Simulation summary

| compound | symmetry | case | lab value | method | remark | result |
|---|---|---|---|---|---|---|
| rhombohedral InSbTe$_{3}$ | R3m | freestanding sheet, 2 monolayers | - | PBE+D3(BJ) | - | mean nearest-neighbour (NN) spacing 2.980 angstrom; out-of-plane distance between the outermost atoms 16.92 angstrom; mean interlayer spacing ⟨d⟩ 9.812 angstrom |
| Mg4SSeTe2 | Amm2 | substitutional Br impurity at the S site, 1 in 4 | - | PET-OMat-S+D3(BJ) (machine-learned potential) | - | substitutional energy 1.00 eV |
| tetragonal SrCa$_{2}$F$_{6}$ | I4/mmm | - | - | HSE06@PBE | - | computed band gap 9.25 eV |
| orthorhombic Al$_{3}$As$_{2}$Sb(010) surface | Imm2 | thickness t = 6.3 Å | - | PW91 | doubtful: it includes the strain energy of another functional's geometry | surface formation energy 0.73 J/m² |
| Mg6S4TeSe | P3 | - | - | HSE06@PBE | - | computed band gap 3.62 eV |
| Cd6S3SeTe2 | P3m1 | Zn substituting for Cd (site 3 of 6), 1 in 18 | - | B3LYP | - | computed largest energy gap near the Fermi level 0.966 eV; computed electronic gap between occupied and empty levels 0.966 eV |
| Si | Pm-3m | - | - | GGA-PBE | - | near-Fermi-level density of states (DOS, window half-width ≈ 0.4 eV) 0.475 states/eV per atom |
| trigonal HfAl$_{2}$Ru$_{3}$ | P$\bar{3}$m1 | - | - | GGA-PBEsol | - | ħω_p,c 4.225 eV; direction-averaged ρλ 11.30 10⁻¹⁶ Ω m²; ab-plane ρ × λ 11.06 10⁻¹⁶ Ω m²; ρλ figure of merit for c-axis transport 11.83 10⁻¹⁶ Ω m²; enthalpy of mixing ΔH$_{mix}$ from the Pm$\bar{3}$m end members HfRu and AlRu -19.08 meV per atom; ν$_{H}$ 0.296 |
| trigonal Pd$_{11}$AuAl$_{18}$ | P31m | - | - | r²SCAN | - | unit-cell parameter a 7.303 angstrom; cell parameter along the c axis 10.39 angstrom |
| GaP(110) surface | - | thickness t = 5.8 Å | - | GGA-PBEsol | - | mean nearest-neighbour (NN) spacing 2.335 angstrom; film thickness (nucleus to nucleus) 4.268 angstrom; shortest interatomic distance d$_{min}$ 2.319 angstrom |
| tetragonal HfZr$_{2}$TiO$_{8}$ | P$\bar{4}$2m | vanadium at the Zr position, site fraction 1/4 | - | GGA-PBE | - | total spin moment m$_{s}$ of the cell 1 μ_B; largest on-site spin moment 1.075 μ_B |
| TiAl$_{2}$ | - | (001) surface slab, ca. 12 Å thick, outermost aluminum exchanged for silicon | - | LDA | - | near-Fermi-level density of states (DOS, window half-width ≈ 0.2 eV) 0.531 states/eV per atom |
| trigonal ZrWC | P3m1 | Hf$_{Zr}$ center, site fraction 1/9 | - | GGA-PBE | - | substitutional energy -0.18 eV |
| trigonal NbWSe$_{2}$Te$_{2}$ | P3m1 | Cl$_{Se}$ center (next to 3 Nb), site fraction 1/8 | - | PBE+D3(BJ) | - | unit-cell parameter a 3.443 angstrom; cell parameter along the c axis 13.22 angstrom; ⟨d⟩ from the doped site to its 3 NNs 2.584 angstrom; change in average atomic volume -0.364 % |
| rutile TiO$_{2}$(110) surface | - | thickness t = 13.0 Å | TiO2 (rutile, P42/mnm): electron affinity 3.9 eV (approximate) | GGA-PBE | - | electron affinity χ 5.22 eV |
| rhombohedral InGa$_{4}$P$_{3}$As$_{2}$(11$\bar{2}$0) surface | R3m | thickness t = 4.0 Å | - | GGA-PBE | - | mean nearest-neighbour (NN) spacing 2.369 angstrom; film thickness (nucleus to nucleus) 3.011 angstrom; shortest interatomic distance d$_{min}$ 2.312 angstrom |
| 3R-MoS$_{2}$ | - | freestanding sheet, 2 monolayers | - | PBE+D3(BJ) | doubtful | conduction-band effective mass 0.49 m_0 |
| orthorhombic PdNiGe$_{2}$ | Pmn2$_{1}$ | - | - | MACE-MPA-0 (machine-learned potential) | - | bulk modulus B 119 GPa |
| cubic K$_{2}$NiF$_{6}$ | Fm$\bar{3}$m | - | - | GGA-PBEsol | - | computed band gap 1.65 eV |
| orthorhombic TaW$_{3}$Si$_{8}$(010) surface | Cmmm | thickness t = 11.8 Å | - | LDA | doubtful: it includes the strain energy of another functional's geometry | surface formation energy 2.74 J/m² |
| HgMg3Zn2S4Se2 | Cm | - | - | HSE06+D3(BJ)-ATM | doubtful: it includes the strain energy of another functional's geometry | enthalpy of mixing ΔH$_{mix}$ from the Cm end members HgZn$_{5}$S$_{4}$Se$_{2}$ and HgMg$_{5}$S$_{4}$Se$_{2}$ 10.64 meV per atom |
| tetragonal LaZnSbO(100) surface | P4/nmm | thickness t = 6.4 Å | - | GGA-PBE | - | ionization potential (IP) 2.87 eV |
| tetragonal Pt$_{2}$Si(100) surface | I4/mmm | thickness t = 7.9 Å | - | PET-OMAD-S (machine-learned potential) | doubtful | surface formation energy 1.63 J/m² |
| B1 InN(001) surface | - | thickness t = 7.1 Å | - | GGA-PBE | - | mean nearest-neighbour (NN) spacing 2.334 angstrom; film thickness (nucleus to nucleus) 4.670 angstrom; shortest interatomic distance d$_{min}$ 2.334 angstrom |